Simulation summary

1. Rb2SrThSe4 (P2/m): r²SCAN+rVV10 number of electrons in occupied 4p states per Rb atom 6.0, normalized first moment of the occupied Rb 4p projected density of states about the VBM -10.26 eV, number of electrons in occupied 6d states per Th atom 2.3, number of electrons in occupied 5f states per Th atom 0.6, normalized first moment of the occupied Th 5f projected density of states about the VBM -0.81 eV, number of electrons in occupied 4p states per Se atom 5.0
2. Sc4C2BiP (P-6m2): r2SCAN meta-GGA number of electrons in occupied 3d states per Sc atom 1.7, number of electrons in occupied 2p states per C atom 3.5, carbon 2p band centre (filled states only, Fermi level at zero) -1.85 eV, number of electrons in occupied 6s states per Bi atom 1.8, bismuth 6s band centre (filled states only, Fermi level at zero) -11.11 eV, number of electrons in occupied 6p states per Bi atom 3.5
3. Sc3Ir4In (R-3m): r2SCAN meta-GGA number of electrons in occupied 3d states per Sc atom 1.9, scandium 3d band centre (filled states only, Fermi level at zero) -2.92 eV, number of electrons in occupied 5d states per Ir atom 8.1, iridium 5d band centre (filled states only, Fermi level at zero) -2.94 eV, number of electrons in occupied 5s states per In atom 1.1, indium 5s band centre (filled states only, Fermi level at zero) -6.96 eV
4. NiRh2Sn4 (R-3m): r2SCAN meta-GGA number of electrons in occupied 5p states per Sn atom 2.5, tin 5p band centre (filled states only, Fermi level at zero) -3.40 eV
5. PtPdRh (P3m1): r2SCAN meta-GGA number of electrons in occupied 4d states per Rh atom 8.1, rhodium 4d band centre (filled states only, Fermi level at zero) -2.72 eV, number of electrons in occupied 4d states per Pd atom 9.2, palladium 4d band centre (filled states only, Fermi level at zero) -2.91 eV, number of electrons in occupied 5d states per Pt atom 8.9, platinum 5d band centre (filled states only, Fermi level at zero) -3.54 eV
6. SnPd5Sc6 (Cmmm): r2SCAN meta-GGA number of electrons in occupied 5p states per Sn atom 3.4, tin 5p band centre (filled states only, Fermi level at zero) -2.92 eV
7. CaAg2SiF8 (P2/m): r2SCAN meta-GGA number of electrons in occupied 4d states per Ag atom 9.9, normalized first moment of the occupied Ag 4d projected density of states about the VBM -1.02 eV, number of electrons in occupied 3p states per Si atom 0.6, normalized first moment of the occupied Si 3p projected density of states about the VBM -7.15 eV, number of electrons in occupied 2p states per F atom 5.7, normalized first moment of the occupied F 2p projected density of states about the VBM -4.50 eV
8. Nb2Ta2TiB6 (Cmmm): r2SCAN meta-GGA number of electrons in occupied 2p states per B atom 2.5, boron 2p band centre (filled states only, Fermi level at zero) -4.88 eV
9. LaScNi4 (F-43m): r2SCAN meta-GGA number of electrons in occupied 3d states per Ni atom 8.8, nickel 3d band centre (filled states only, Fermi level at zero) -1.95 eV
10. Cd2TlK2F7 (I4/mmm): r2SCAN meta-GGA number of electrons in occupied 3p states per K atom 6.0, normalized first moment of the occupied K 3p projected density of states about the VBM -10.79 eV, number of electrons in occupied 6s states per Tl atom 1.9, normalized first moment of the occupied Tl 6s projected density of states about the VBM -2.15 eV, number of electrons in occupied 6p states per Tl atom 0.4, normalized first moment of the occupied Tl 6p projected density of states about the VBM -2.48 eV
11. LiNaGeF6 (P312): r2SCAN meta-GGA number of electrons in occupied 4s states per Ge atom 0.5, normalized first moment of the occupied Ge 4s projected density of states about the VBM -6.08 eV, number of electrons in occupied 4p states per Ge atom 0.7, normalized first moment of the occupied Ge 4p projected density of states about the VBM -3.39 eV, number of electrons in occupied 2p states per F atom 5.6, normalized first moment of the occupied F 2p projected density of states about the VBM -1.31 eV
12. GaLa3Si (P2_1/m): r2SCAN meta-GGA number of electrons in occupied 4p states per Ga atom 2.1, gallium 4p band centre (filled states only, Fermi level at zero) -1.48 eV, number of electrons in occupied 3p states per Si atom 2.8, silicon 3p band centre (filled states only, Fermi level at zero) -1.99 eV